MACE-MPA-0 (machine-learned potential) gives AlGa2BNP3 in Pm a shear modulus (Hill average) of 39.25 GPa, a Young's modulus (Hill average) of 100.2 GPa, a highest zone-centre vibration of the computed cell of 466.0 cm⁻¹, an energy of mixing from Ga3BNP3 and Al3BNP3 in the Amm2 structure of 13.30 meV/atom, a Poisson's ratio (Hill average) of 0.277 and a Vickers hardness (empirical estimate) of 5.927 GPa.

MACE-MPA-0 (machine-learned potential) predicts that an orthorhombic Cu2GeSe3(100) slab (4.0-Å-thick slab) has a surface energy of 0.2 J/m2.

r2SCAN gives YScSi2O7 in C2 a lattice constant a of 6.716 Å, a lattice constant b of 8.676 Å and a lattice constant c of 4.684 Å.

PET-MAD-S 1.6 (machine-learned potential) gives Al4In2PAs5 in Pm a bulk modulus of 65 GPa.

PW91 predicts that the (11-20) surface of HfTi2 in P-6m2 (7.0 Å film) (remark: doubtful: it includes the strain energy of another functional's geometry) has a surface energy of 2.1 J/m2.

PBEsol predicts that a Ta2WMo(010) slab in Immm (6.9-Å-thick slab) has a surface energy of 3.0 J/m2.

PET-MAD-S 1.6 (machine-learned potential) predicts that the neutral point defect Cd(Sc) (site 2 of 2) in Sc6CdIn in P-6m2 (24-atom supercell, referenced to the pure elements) has a formation energy of -0.1 eV.

MACE-MPA-0 (machine-learned potential) predicts that CoNi2Si4Ge2 in Imm2 has a formation energy of -0.3 eV/atom.

mBJ gives a neutral Ta interstitial in YLuTa2O8 in C2 (24-atom cell) a net spin moment of the cell of 1 μB and a largest spin moment on one atom of 0.299 μB.

PBEsol predicts that a hexagonal CdS(11-20) slab (6.2-Å-thick slab) has a surface energy of 0.4 J/m2.

PBE gives a RuIr(10-10) slab in P-3m1 (7.0-Å-thick slab) (remark: doubtful: it includes the strain energy of another functional's geometry) a surface energy of 3.0 J/m2.

PBEsol predicts that a thin (110)-oriented layer of IrCuAl2 (around 8 angstroms thick, outermost aluminum swapped out for titanium) has a density of states within about 0.2 eV of the Fermi level of 0.619 states/eV per atom, a spin polarisation near the Fermi level of 3.99 % and a largest spin moment on one atom of 0.071 μB.

r2SCAN gives GaBNAs in Pmn21 a calculated band gap of 0.6 eV.

MACE-MPA-0 (machine-learned potential) gives half-Heusler ScPtSb a shear modulus (Hill average) of 50.03 GPa, a Young's modulus (Hill average) of 130.9 GPa, an elastic constant C11 of 168.9 GPa, an elastic constant C12 of 86.33 GPa, an elastic constant C44 of 56.87 GPa and a Poisson's ratio (Hill average) of 0.308.

PET-MAD-S 1.6 (machine-learned potential) gives the (111) surface of Mg3Sc in Pm-3m (7.8 Å film) a surface energy of 0.9 J/m2.

PBEsol gives S substituting for Cl in a sheet of YCl (12.5% S) a density of states within about 0.4 eV of the Fermi level of 1.107 states/eV per atom.